Ga3B3As2N4 (Cm) by DFT (PBEsol) -> direction-averaged optical dielectric constant 9.229, n_∞ (orientational average) 3.038
half-Heusler SnCuMg, neutral Cu-site vacancy (V_Cu), 24 atoms per supercell by DFT (PBE) -> mean outward displacement of first-shell atoms from the defect site -0.028 Å, largest displacement of a host atom 0.140 Å
InSc2N3(1 0 0) (C2/m), 20.4 Å thick film by DFT (PBEsol) -> CBM depth below vacuum 3.39 eV
VTiNbTaSe8 (P-1) by DFT (PBEsol) -> V/N 20.5 Å^3/atom
6R-tantalum disulphide (R3m), two-dimensional structure, 3-layer by DFT (PBE) -> mean density of states in a window of roughly ±0.2 eV centred on E_F 0.615 states/eV per atom
FeCu (P4/mmm), (110) surface, 5.2 Å film by RPBE (remark: doubtful: it includes the strain energy of another functional's geometry) -> surface energy per unit area 1.57 J m-2
AlGaNAs (P3m1), neutral Ga-site vacancy (V_Ga), 36 atoms per supercell by DFT (PBEsol) -> largest displacement of a host atom 0.435 Å
GaAlScLaO6 (R3) by DFT (r2SCAN) (remark: doubtful) -> reciprocal of the direction-averaged inverse hole effective mass 1.968 m₀
In4Sb3As (P-43m) by DFT (PBE) -> V/N 35.1 Å^3/atom
FeCoB2 (I-4m2) by DFT (r2SCAN) -> magnetization M 0.45 Bohr magnetons per atom
Zr2TiHfO8 (C222), Sb at the Zr position (Sb_Zr), 1 out of 6 by DFT (LDA) (remark: doubtful: it includes the strain energy of another functional's geometry) -> ΔE_sub 7.27 eV
FeSi-type GaPt by DFT (PBE) -> mean density of states in a window of roughly ±0.2 eV centred on E_F 0.235 states/eV per atom
antimony(III) sulfide (R-3m), two-dimensional structure, 3-layer by r2SCAN+D4 (remark: doubtful) -> reciprocal of the direction-averaged inverse hole effective mass 8.159 m₀
rutile-type CaBr2 (P42/mnm), (001) surface, 8.8 Å film by DFT (PBE) -> ionization potential (IP) 6.67 eV
AlInSc3N5(1 1 0) (I4mm), 6.7 Å thick film by DFT (PBEsol) -> mean nearest-neighbour distance 2.111 Å, distance between the top and bottom atomic planes of the slab 4.662 Å, shortest interatomic distance d_min 1.931 Å
niobium tetratelluride (P4/mcc) by DFT (PBE) -> bulk modulus B 33 GPa
AlInAsSb(11-20) (R3m), 6.4 Å thick film by PET-OMat-S (machine-learned potential) -> surface energy per unit area 0.40 J m-2
rhombohedral Bi2Se3 (R-3m), sheet, 3 layers by PBE+D3 -> ionization potential (IP) 5.58 eV
GeSb2Se4 (R3m), In at the Ge position (In_Ge), 1 out of 4 by rev-vdW-DF2 -> a-axis length 4.039 Å, lattice parameter c 38.84 Å, average bond length at the dopant site (3 nearest neighbors) 2.746 Å, volume change per atom 0.626 %
Sn2SiGeO8 (Pm) by DFT (PBEsol) -> reciprocal of the direction-averaged inverse hole effective mass 1.486 m₀, formation energy referenced to the Pmn21 phases of SnSiO4 and SnGeO4 3.026 meV/atom
ZnCdS2 (P3m1), Au at the Cd position (Au_Cd) (site 1 of 2), Au doping level: 25% by HSEsol -> calculated width of the largest electronic gap close to E_F 0.809 eV, calculated energy gap between occupied and unoccupied states 0.000 eV
RuNi(1 1 0) (P4/mmm), 7.2 Å thick film by RPBE (remark: doubtful: it includes the strain energy of another functional's geometry) -> surface energy per unit area 2.42 J m-2
MoSeTe (P-3m1), sheet, 3 layers by DFT (r2SCAN) (remark: doubtful) -> ionization potential (IP) 4.34 eV
Pb2SnSeTe2(10-10) (P-3m1), 11.5 Å thick film by hybrid DFT (HSE06) -> CBM depth below vacuum 3.96 eV
rock-salt SnTe (Fm-3m), (001) surface, 15.7 Å film by DFT (PBEsol) (remark: doubtful: the k-points may have missed a band edge, or a crossing of bands) -> ionization potential (IP) 4.14 eV
2H-aluminum monophosphide(11-20), 13.5 Å thick film by PBEsol+D3(BJ) (remark: doubtful: it includes the strain energy of another functional's geometry) -> surface energy per unit area 1.23 J m-2
GaAl2In5Te8 (C2) by PET-OMat-S (machine-learned potential) -> V/N 32.6 Å^3/atom
calcium boride (Pm-3m), Hf at the Ca position (Hf_Ca), 1 out of 8 by MACE-MPA-0 (machine-learned potential) -> ΔE_sub 2.66 eV
TaSbNbAsO10 (Amm2) by DFT (LDA) -> V/N 15.3 Å^3/atom
CaAs2O6 (P-31m), Sn at the As position (Sn_As), 1 out of 6 by revTPSS -> total spin moment per cell 1 μB, largest local spin magnetic moment μ_spin 0.067 μB
Al2PAs(11-20) (P3m1), 11.9 Å thick film by PBE+D3(BJ) -> ionization potential (IP) 5.48 eV
SiGe (P3m1) by hybrid DFT (HSE06) -> calculated width of the largest electronic gap close to E_F 1.161 eV, calculated energy gap between occupied and unoccupied states 1.161 eV; vs experiment: Si0.5Ge0.5 (alloy, amorphous): optical gap = 1.45 eV (film, hydrogenated a-Si,Ge:H, about 50 at.% Ge, glow discharge, Tauc plot)